Computed values

gaseous As(NMe2)2, name: bis(dimethylamido)arsenic | binary-encounter-Bethe (BEB) theory on G0W0 levels//ωB97X-D3(BJ) (remark: this method missed its lab check) | peak total electron-impact ionization cross section 21.9 Å²
HfB2 (space group P6/mmm), interstitial F, P_HF = P_H2 = 1 bar, solid solution only, compounds not considered | r2SCAN (remark: not checked against measurements) | log10 of the solubility in F atoms per host atom (100 °C) -84.6 | log10 of the solubility in F atoms per host atom (400 °C) -49.2 | log10 of the solubility in F atoms per host atom (800 °C) -32.8
amorphous In-Ga-Zn oxide (In:Ga:Zn = 3:1:1), O atom (bonded to 3 In and 1 Zn; 3.05 Å from the defect) at an O vacancy with one H 2.2 Å away (charge -1; as H on metal; the missing O was bonded to 2 In and 1 Zn; the metals nearest to the vacant site are In at 1.6 Å, Zn at 1.7 Å, In at 2.4 Å, Ga at 3.3 Å and In at 3.5 Å) | r2SCAN (remark: not checked against measurements; a learned potential made the glass; it may ionize in a larger cell; metals trap two of the electrons, and in HSE06 such forms are almost never as stable as charge +1; without the cell's charged background, about 0.2 eV higher per unit of positive charge; with the core hole its sign may differ) | initial-state O 1s binding-energy shift (relative to its element's mean in the defect-free film) 0.09 eV | initial-state O 1s binding-energy shift (relative to the same atom without the defect) 0.29 eV
monoclinic ZrO2 (space group P21/c), Pd on Zr's site, charge -1, spin 1/2, about C1 symmetry, nucleus: O with 3 Zr at 2.15 to 2.36 Å and 1 Pd at 2.19 Å, 2.19 Å from the atom with the most spin | DD-PBE0 on HSE06 geometries | isotropic ¹⁷O hyperfine coupling a -12.3 MHz | axial ¹⁷O hyperfine coupling b (A∥ = a + 2b) -2.79 MHz | quadrupole coupling eQVzz/h of ¹⁷O -3.40 MHz | net spin on the atom (in its Voronoi cell) 0.013 electrons
aqueous Si-Ge scission with OH⁻ as the etching species (Si(GeH3)(OH)2-GeH3 cluster for SiGe), etchant 1 mol dm⁻³, 1 additional explicit solvent water, associative mechanism | ωB97M-V/SMD//B3LYP-D4 (remark: this method missed its lab check; the change with temperature is unreliable; with so few waters the barrier may be far off; ωB97M-V's barriers for Ge and SiGe are far above those from measured etch rates) | Gibbs energy barrier at 80 °C (largest rise from the reactants or any minimum reached first) 52.6 kJ/mol | log10 of the Eyring rate per bond in s⁻¹ (80 °C, 1 mol/L of etchant) 5.1
Pca2₁ ZrO2 with Ba on 6.25% and Nb on 12.5% of the cation sites, zero external stress, single Zr26Nb4Ba2O64 SQS cell, lowest-lying free (unconstrained) switching path found, 32-f.u. cell | HSE06 on r²SCAN+rVV10 geometries (remark: not checked against measurements) | switching barrier 0.8 meV per formula unit
reaction Zr(CH3)Cp2Cl* → ZrCp2Cl* + CH3* on Al-terminated D023-ZrAl3(110) | rev-vdW-DF2 (remark: this method missed its lab check; only an estimate, as no saddle converged) | activation barrier from the adsorbed reactant 0.64 eV
CH3* + OH* formation from CH3OH* on the (210) plane of HfSi with a terminating Si layer (unit cell edges b < c < a) | harmonic transition-state theory on rev-vdW-DF2 (remark: this method missed its lab check on barriers) | log10 of the forward rate constant in s⁻¹ (200 °C) 1.4 | log10 of the forward rate constant in s⁻¹ (300 °C) 3.7 | log10 of the forward rate constant in s⁻¹ (400 °C) 5.3 | log10 of the backward rate constant in s⁻¹ (300 °C, per site at unit coverages) -4.3 | log10 of the reaction probability per collision from the gas (300 °C) -2.8
zinc-blende AlAs (space group F-43m), Al on As's site, net spin 0 μB at charge +4 and 1 μB at charge +3 | HISS (remark: one charge is never the lowest (negative U)) | mass-weighted displacement ΔQ between the charge states (+4/+3) 3.78 amu^½ Å | largest displacement of an atom between the charge states (+4/+3) 0.49 Å
surface reaction SiF4(ad) → SiF3(ad) + F(ad) on the Si termination of tetragonal WSi2(112) in the presence of preadsorbed Si (14.5 atoms per nm²), surface cell area 1.24 nm² | harmonic transition-state theory on r²SCAN+rVV10//rev-vdW-DF2 (remark: the same calculation in rev-vdW-DF2 missed its lab check on clean surfaces' barriers; the barrier may be far too high, as the path may not begin at the reactant's lowest pose; the search may have missed a lower arrangement of the layer; DFT didn't follow the whole path) | log10 of the reaction probability per collision from the gas (300 °C) -7.4
subsurface interstitial N under the Al-terminated NiAl(100) surface, the most weakly bound atom of an adsorbed layer of 10.6 N atoms/nm² (7 per cell), with the others left on the surface, most stable site up to 2.15 Å deep | r²SCAN+rVV10 on rescaled rev-vdW-DF2 geometries (remark: the same calculation in rev-vdW-DF2 missed its lab check on pure metals; metastable, as a structure with another adatom moved lies lower) | energy relative to N on the surface 1.98 eV
intermediate (IM) formed from TiCl4 and SiHCl en route to the insertion product Ti(SiHCl2)Cl3 in the gas phase, spin singlet, new bonds made and old ones not yet broken, off-path | ωB97X-D3(BJ) | entropy at 298 K and 1 bar relative to the separated reactants -166.5 J/(mol K) | Ti-H distance (additional bond between the two reactants) 1.93 Å | Ti-H Mayer bond order (additional bond between the two reactants) 0.33 | Ti-Cl distance (additional bond between the two reactants) 2.54 Å | Ti-Cl Mayer bond order (additional bond between the two reactants) 0.47 | total Hirshfeld charge on the first reactant's atoms -0.10 e
diffusion of the N self-interstitial along the Σ13 (510)[001] symmetric tilt grain boundary in rock-salt TiN | RPBE (remark: not checked against measurements) | migration barrier (along [001]) 1.16 eV
hydroxylated wurtzite ZnO(0001), with 5.6 bridging OH per nm², Zn atom (in HOZn; bonded to O, and to 2 O of the surface) of the adsorbed product of the step O-ZnMe* + H2O → O-Zn(OH)* + CH4 (earlier: ZnMe2 binds at O-H and loses Me as CH4), coverage 0.92 per nm² | r²SCAN ΔSCF on r²SCAN+rVV10 geometries (remark: its lab check passed, but had no case like this; the slab has an unscreened polarization field; the slab's own field lowers the top's lines by roughly 0.2 eV against the substrate's; its calibration, in a metal, may not carry over; the product may have lower forms) | core-level Zn 2p3/2 binding energy (from the vacuum level of the adsorbate-free surface, calibrated to one measured line) 1025.14 eV
zinc-blende GaAs (space group F-43m), interstitial Rh, total magnetization (μB): 2 for q = +1, 1 for q = 0 | r2SCAN (remark: such values missed their lab check) | emission width at 0 K (electron capture at charge +1) 0.07 eV | emission width at 0 K (hole capture at charge 0) 0.12 eV
the aqueous conversion of [Sn(C2H7O7P2)(H2O)4]⁺ (roughly square pyramidal, singlet, ligand bound by 1 phosphoryl O, protonated at alcohol O and phosphoryl O ×3) to [Sn(C2H7O7P2)(H2O)3]⁺ (seesaw, singlet, ligand bound by 1 phosphoryl O, protonated at alcohol O and phosphoryl O ×3), balanced by liquid water; ligand, in any protonation state: 1-hydroxyethane-1,1-diphosphonate | r²SCAN-D4/SMD//B3LYP-D4 with no outer waters (remark: not checked against measurements) | standard Gibbs energy change at 25 °C -2.3 kJ/mol
carbon-depositing step CNH2* → NH2* + C* on mixed aluminum/cobalt-terminated CoAl(110) | r²SCAN+rVV10//rev-vdW-DF2 (remark: not checked against measurements; the slab's lower magnetic state isn't used) | reaction energy (each species adsorbed separately) 0.09 eV
amorphous Ga2O3, O atom (neighbours Ga at 1.84 Å (which has 4 O), Ga at 1.85 Å (4 O), Ga at 2.13 Å (5 O)), non-defective cell, melt-quench realization 7 | r²SCAN ΔSCF (remark: not checked against measurements; a learned potential made the glass) | core-level O 1s binding-energy shift (relative to its element's mean in the defect-free film) -0.07 eV
ligand redistribution RuCl2(CO)3(g) + Al(CH3)3(g) → Ru(CH3)Cl(CO)3(g) + Al(CH3)2Cl(g) | ωB97X-D3(BJ) | Al-Cl distance (new bond in the second product) 2.11 Å | Al-Cl Mayer bond order (new bond in the second product) 1.14 | Hirshfeld charge on the Al in the second product 0.58 e
Si_Hf near the o-Hf0.5Zr0.5O2(100)/a-SiO2 interface, site in the amorphous SiO2 film, 0.1 Å off interface 1, CN = 6 (O) | TASK (remark: one site in one model; one charge is only metastable; includes a wider rearrangement of the stack; not converged with the cell's size; the same calculation in HSE06 missed its lab check) | transition level above valence band of orthorhombic Hf0.5Zr0.5O2 (0/-1) 5.21 eV
bare Ir(111), ordered monolayer of the thiol C11H24OS (R-SH → RS* + ½ H2, R = 11-hydroxyundecyl), 4.49 molecules per nm², 2 per cell | r²SCAN+rVV10 on rev-vdW-DF2 geometries (remark: not checked against measurements) | work function of the uncoated surface 5.64 eV
pristine W(110), reacted HI (split into I (on W) and H (on W)), adsorbate coverage of 0.88 per nm² | r²SCAN on r²SCAN+rVV10 geometries (remark: other products may be lower) | work function with the adsorbate 4.54 eV
sinoite (Si2N2O), vanadium substituting for Si, most favourable atomic arrangement for each defect charge | DD-r²SCAN (remark: not checked against measurements) | transition level above valence band (0/-1) 3.83 eV | pressure coefficient of the transition level's height above the valence band (0/-1) 36 meV/GPa | pressure coefficient of the transition level's depth below the conduction band (0/-1) 27 meV/GPa
Ga7AlAs8 (space group F-43m), Sr on Al's site, an ordered alloy, with the pure elements as reservoirs | rev-vdW-DF2 with HSE06 band edges (remark: not converged with the cell's size; not checked against measurements) | formation energy with Fermi level in mid gap 1.40 eV | most stable charge with Fermi level in mid gap -1 e